Calculated properties

1. AlHgSiSb₃ in Pm, No. 6: r2SCAN+rVV10 net magnetic moment μ 0.00 μB/atom
2. BaSr3Ag4Bi4 in C2/m, (30-1) surface: r2SCAN+rVV10 WF 3.29 eV
3. Be4Al5V3O16 in P21/m: r2SCAN+U net magnetic moment μ 0.00 μB/atom
4. NaCuIn2Te4 in I-4: hybrid DFT (HSE06) computed bandgap energy 1.32 eV
5. Pd₆FeNa in Fm3̄m, No. 225, double counting: fixed, bands: r2scan, kelvin: 600: r2SCAN+DMFT at 600 K with a fixed double counting magnetic-ion PDOS normalized to the total DOS at the poorer DMFT gap edge (0 when the gap is absent or determined by a wide band) 0.00 %, mean persistent Fe moment (DMFT) 3.01 μ_B
6. Sc₂LaGe₃ in Cmcm, No. 63: DFT (r2SCAN) heat of formation -0.83 eV per atom
7. GaCoCr₂ in F4̄3m, No. 216: DFT (r2SCAN) mass density 7.63 g/cc, energy above the convex hull of competing phases 85 meV per atom, energy of cohesion 3.64 eV per atom, density of states at the Fermi level 0.52 per eV per atom
8. YBi2SbTe6 in P21/m: r2SCAN+rVV10 heat of formation -0.57 eV per atom